Compound  Space group  Case  Method  Remark  Result
Y$_{2}$O$_{3}$ with an amorphous structure  -  reaction Y-O + NH3 → Y-NH2 + H-O of one molecule with one Y-O bond, one representative scissile bond (2.16 Å), attacked Y centre bound to 6 O, leaving-group O bound to 4 Y at 87°, 100° and 105° to the scissile bond  r²SCAN on r²SCAN+rVV10 geometries  barely checked against measurements; a learned potential made the glass; other bonds change too; probably about 0.2 eV too low, to judge by coupled cluster on molecules; the search is unsure in glasses with a metal; next to no barrier is left with zero-point energy; the attacked bond doesn't fully break  activation energy E$_{a}$ from the lowest-energy pre-reaction state at the bond 0.05 eV
In-Ga-Zn oxide (amorphous, 1:3:6 metal atomic ratio)  -  O atom (bonded to 2 Ga and 1 Zn; 3.67 Å from the defect) at interstitial H (charge -1; as a hydroxyl; nearest metals Zn at 2.3 Å, Zn at 2.4 Å, Ga at 2.6 Å, Zn at 2.6 Å and In at 3.0 Å)  DFT-r2SCAN  such values missed their lab check; a learned potential made the glass; metals trap two of the electrons, and in HSE06 such forms are almost never as stable as charge +1; includes a lasting rearrangement of the glass  ¹⁷O C_Q 5.21 MHz; asymmetry parameter η of the electric field gradient tensor 0.62
gaseous BCl2(NHtBu)  -  name: (tert-butylamino)dichloroborane  G0W0@ωB97X-D3(BJ)//ωB97X-D3(BJ)  not checked against measurements  IE of occupied level 18, numbered from the top with degenerate levels merged 22.8 eV; IE of occupied level 19, numbered from the top with degenerate levels merged 24.9 eV; IE of occupied level 20, numbered from the top with degenerate levels merged 25.1 eV; IE of occupied level 21, numbered from the top with degenerate levels merged 25.8 eV; IE of occupied level 22, numbered from the top with degenerate levels merged 28.6 eV
MoCl$_{4}$ + GeH$_{4}$ → MoH(GeH$_{3}$)Cl$_{4}$ (gas phase, oxidative addition)  -  -  transition-state theory with Eckart tunneling on PW6B95-D3(BJ)//ωB97X-D3(BJ)  the same calculation in ωB97M-V missed its lab check on rates; part of the path wasn't followed, so the barrier may be higher; needs a change of spin, so may be far slower; may be far slower at low pressure; a path in another spin may be far faster  log₁₀ k$_{∞}$ at 100 °C (singlet PES, k$_{∞}$ in cm³ molec⁻¹ s⁻¹) -31.2; log₁₀ k$_{∞}$ at 200 °C (singlet PES, k$_{∞}$ in cm³ molec⁻¹ s⁻¹) -27.4; log₁₀ k$_{∞}$ at 300 °C (singlet PES, k$_{∞}$ in cm³ molec⁻¹ s⁻¹) -24.9; log₁₀ k$_{∞}$ at 400 °C (singlet PES, k$_{∞}$ in cm³ molec⁻¹ s⁻¹) -23.2
cubic diamond (C)  -  Hf at a substitutional site (HfC), charge -1, spin 1/2, about D2d symmetry, nucleus: C with 4 C at 1.54 to 1.55 Å, 4.37 Å from the atom with the most spin, mean of 8 alike  r²SCAN on HSE06 geometries  -  local spin population from Voronoi analysis 0.005 electrons
Si4O5N2 on Si(001)  -  added N atom (bonded to 3 Si at 1.83 to 1.87 Å; 0.8 Å into the Si from the interface) at a Si dangling bond (backed by three Si, a centre of the Pb family) with N in place of the Si (charge 0; 0.8 Å into the Si from the interface) in a stack  PBEsol ΔSCF on HSE06 geometries  atoms' shifts narrowly missed their lab check; one small model of the interface; includes this model's interface dipole  E$_{B}$ − ⟨E$_{B}$⟩ for N 1s (average taken inside the amorphous Si$_{4}$O$_{5}$N$_{2}$ without the defect) -0.33 eV; N 1s core-level shift in the initial-state approximation, relative to the average for atoms inside the amorphous Si$_{4}$O$_{5}$N$_{2}$ in the absence of the defect 1.13 eV; screening contribution to the N 1s binding-energy shift with respect to the average inside the a-Si$_{4}$O$_{5}$N$_{2}$ without the defect -1.46 eV
ALD surface step H$_{2}$* + F* → HF* + H* on Ir(211) with 14.6 nm⁻² of preadsorbed F  -  1.09 nm² of surface per periodic cell  harmonic transition-state theory on r²SCAN+rVV10//rev-vdW-DF2  the same calculation in rev-vdW-DF2 missed its lab check on clean surfaces' barriers; an adsorbed state may be short-lived; the layer rearranges into a lower form than its reference; the layer has a lower arrangement that the search missed; the layer rearranges into a higher form than its reference, and a lower one may exist  log10 of the reverse rate constant in s⁻¹ at 300 °C, per site at unit coverages 1.0
uncovered, distorted (100) face of TaN in its cubic phase  -  C atom (in CF2; bonded to 2 F, and to 2 Ta of the surface) of reacted CF3 (split into CF2 (on Ta) and F (on Ta)), 0.65 nm⁻² coverage  r²SCAN ΔSCF on r²SCAN+rVV10 geometries  its lab check passed, but had no case like this; the thin slab distorts; the surface is metastable, as it has a lower form; the slab is probably too thin, so it may be 0.4 eV off; other products may be lower  E$_{B}$(C 1s) (E$_{F}$ = 0, calibrated to one experimental line) 285.94 eV
Si–O bond cleavage in SiF$_{3}$-OTi(OH)$_{3}$ (titanium silicate cluster model) by OH⁻ in aqueous solution  -  3 additional explicit water molecules, 1 M etchant, associative mechanism  r²SCAN-D4/SMD//B3LYP-D4  this method missed its lab check; includes the metal's uptake of water; the metal may hold too few waters; forms with a further bridge, which can be much lower, were left out  Gibbs free energy of the fourth transition state (Si-O bond cleavage) relative to the separated reactants at 25 °C -9.2 kJ/mol; G(product complex) − G(separated reactants) at 25 °C -57.3 kJ/mol
BH2 adsorbed on Rh(211) precovered with 5.6 Cl per nm²  -  1.07 nm² cell  rev-vdW-DF2  -  nearest surface Rh distance from adsorbate B 2.02 Å; nearest surface Rh distance from adsorbate H 1.72 Å; max. B-H bond length (adsorbate) 1.45 Å
HfB$_{2}$  #191  La diffusion via vacancies, occupying the Hf lattice site, associated with a missing Hf atom  DFT-r2SCAN  -  Bader atomic charge of lanthanum in the transition-state configuration 1.23 e; μ(La) at the transition state 0 Bohr magnetons; defect relaxation volume in the saddle-point configuration 16.4 Å3; shortest La–B separation in the transition-state geometry 2.58 Å; shortest La–Hf separation in the transition-state geometry 3.10 Å
gaseous NbH3  -  name: niobium trihydride  binary-encounter-Bethe (BEB) theory on G0W0 levels//ωB97X-D3(BJ)  not checked against measurements; a structure keeps a stray imaginary mode  total EI cross section (10 eV) 0.270 Å²; total EI cross section (12 eV) 1.08 Å²; total EI cross section (15 eV) 2.70 Å²; total EI cross section (20 eV) 4.70 Å²; total EI cross section (30 eV) 6.72 Å²; total EI cross section (50 eV) 7.78 Å²